Calculated properties

Task: estimate the DFT (r2SCAN) result for an O atom (bonded to 1 Ga and 3 Zn; 3.37 Å from the defect) at interstitial H (charge -1; as a hydroxyl; nearest metals Zn at 2.7 Å, In at 2.8 Å, Ga at 2.8 Å, In at 3.0 Å and Zn at 3.1 Å) in amorphous InGaZnO4 of low density (5.24 g/cm³) (remark: not checked against measurements; a learned potential made the glass; metals trap two of the electrons, and in HSE06 such forms are almost never as stable as charge +1; includes a lasting rearrangement of the glass; without the cell's charged background, about 0.2 eV higher per unit of positive charge; with the core hole its sign may differ).
Answer: initial-state contribution to the O 1s binding energy shift from the average over O atoms in the defect-free film -0.06 eV and initial-state oxygen 1s core-electron binding energy minus that of the same atom without the defect -0.07 eV